Calculations on the reaction Hf(NMe2)4 → C8H23HfN4* + H* (by C-H scission; Hf(NMe2)4 = tetrakis(dimethylamido)hafnium) at a full inhibitor layer of methoxytrimethylsilane (bound by SiMe3(OMe) → SiC4H11O* + ½ H2; 2.5 per nm²) on bare Ru(0001) (1.57 nm² cell) with optB88-vdW//r²SCAN+rVV10 (remark: not checked against measurements) yield a transition-state energy (relative to the separated reactants) of 0.13 eV, an activation barrier (from the adsorbed state) of 1.02 eV, a shift of the transition-state energy by the inhibitor (inhibited less uninhibited surface, each at its best site) of 2.86 eV and a reaction energy (from the separated reactants to the adsorbed products) of -0.28 eV.
Calculations on the reaction [C2F3O2]* + Ru(EtCp)2 → EtCp* + [C2F3O2]Ru(EtCp) (Ru(EtCp)2 = bis(ethylcyclopentadienyl)ruthenium) at a full inhibitor layer of CF3COOH (bound by CF3COOH + OH* → C2O2F3* + H2O; 3.4 per nm²), less one molecule per cell, on a-SiO2 (4.1 OH/nm²) (in-plane cell area 1.45 nm²) with HSE06-D3(BJ)//r²SCAN+rVV10 (remark: not checked against measurements; a higher saddle may lie on the way; from a constrained structure, not a true saddle; one patch of a glass that a learned potential made; the slab has a lower form) yield a transition-state energy (relative to the separated reactants) of 1.93 eV and an activation barrier (from the adsorbed state) of 2.73 eV.
With rev-vdW-DF2//r²SCAN+rVV10, we obtain for the reaction MoO2Cl2 → MoOCl2* + O* at a full inhibitor layer of acetic acid (bound by AcOH → C2H3O2* + ½ H2; 7.4 per nm²) on clean W(110) (in-plane cell area 1.48 nm²) (remark: not checked against measurements; from a constrained structure, not a true saddle; the inhibitors move aside, over an unknown barrier; the top may be a constrained point on the way into the layer) a transition-state energy (relative to the separated reactants) of 1.78 eV and a shift of the transition-state energy by the inhibitor (inhibited less uninhibited surface, each at its best site) of 6.15 eV.
Calculations on the reaction [C2F3O2]* + Hf(NMe2)4 → NMe2* + [C2F3O2]Hf(NMe2)3 (Hf(NMe2)4 = tetrakis(dimethylamido)hafnium) at a full inhibitor layer of CF3COOH (bound by CF3COOH + NH2* → C2O2F3* + NH3; 3.4 per nm²), less one molecule per cell, on a-Si3N4 slab terminated by NH2 (4.3 nm⁻²) and NH (4.3 nm⁻²) (in-plane cell area 1.16 nm²) with r²SCAN+rVV10 (remark: not checked against measurements; an unconfirmed saddle; its edge-sharing tetrahedra may be unusually reactive; one patch of a glass that a learned potential made; the slab has a lower form) yield a transition-state energy (relative to the separated reactants) of 1.27 eV and an activation barrier (from the adsorbed state) of 2.06 eV.
With ωB97M-V//r²SCAN+rVV10, we obtain for the reaction O-H* + MoO2Cl2 → O-MoO2Cl* + HCl at a full inhibitor layer of CF3C2H4SH (bound by CF3C2H4SH + OH* → C3H4SF3* + H2O; 2.7 per nm²) on a-Al2O3 (7.2 OH/nm²) (in-plane cell area 1.11 nm²) (remark: not checked against measurements; an unconfirmed saddle; one patch of a glass that a learned potential made; the slab has a lower form) a transition-state energy (relative to the separated reactants) of -0.01 eV and an activation barrier (from the adsorbed state) of 1.34 eV.
With optB88-vdW//r²SCAN+rVV10, we obtain for the reaction Ru(chd)(CO)3 → Ru(CO)3* + chd* (Ru(chd)(CO)3 = tricarbonyl(1,3-cyclohexadiene)ruthenium) on bare Cu(111) (0.88 nm² cell) (remark: r2SCAN+rVV10 missed its lab check on barriers; a lower path may exist; crowded by its periodic images) a transition-state energy (relative to the separated reactants) of -0.62 eV and a largest barrier from a minimum on the path itself of 0.27 eV.